Simulation summary

Calculations on the C_N defect (site 2 of 2) in ZrSc5N6 (C2/m, #12) (1 of 18 replaced) with r2SCAN yield a lattice parameter a of 5.538 Å, a unit-cell edge length b of 9.590 Å, a c lattice constant of 5.538 Å, an average distance from the dopant site to its 6 nearest neighbors of 2.258 Å and a lattice volume change on a per-atom basis of 0.732 %.
Calculations on Na substituting for Ca in Ca4AlSn3 (C2/c) (1 in 16) with r2SCAN yield a lattice parameter a of 13.56 Å, a unit-cell edge length b of 12.16 Å, a c lattice constant of 5.971 Å, an average distance from the dopant site to its 15 nearest neighbors of 3.588 Å and a lattice volume change on a per-atom basis of -0.259 %.
Calculations on the Ge_Cd defect in cadmium silicon diphosphide chalcopyrite (1 of 10 replaced) with HSE06 yield a lattice parameter a of 5.722 Å, a c lattice constant of 10.40 Å, an average distance from the dopant site to its 4 nearest neighbors of 2.598 Å and a lattice volume change on a per-atom basis of 0.207 %.
Calculations on Al3Ga3ScN7 (Cm, #8) with r2SCAN yield a lattice parameter a of 10.55 Å, a unit-cell edge length b of 3.177 Å, a c lattice constant of 9.556 Å, a D_calc of 4.512 g/cm3, a mean nearest-neighbour distance of 1.916 Å and a conventional unit-cell parameter β of 95.47 °.
Calculations on HgSn2S3 (I4/mmm, #139) with r2SCAN yield a lattice parameter a of 3.985 Å and a c lattice constant of 17.54 Å.
Calculations on Ga2InBaGe (C2, #5) with PBEsol yield a lattice parameter a of 6.762 Å, a unit-cell edge length b of 10.46 Å, a c lattice constant of 4.694 Å, a D_calc of 6.437 g/cm3, a mean nearest-neighbour distance of 2.791 Å and a conventional unit-cell parameter β of 133.8 °.
Calculations on Pb substituting for Bi in Bi2O2S (C2/c) (1 in 16) with PBEsol yield a lattice parameter a of 9.790 Å, a unit-cell edge length b of 6.585 Å, a c lattice constant of 6.808 Å, an average distance from the dopant site to its 3 nearest neighbors of 2.424 Å and a lattice volume change on a per-atom basis of -0.568 %.
With r2SCAN, we obtain for Mg3Ba2Si4 (P-1, #2) a lattice parameter a of 4.630 Å, a unit-cell edge length b of 6.470 Å and a c lattice constant of 15.68 Å.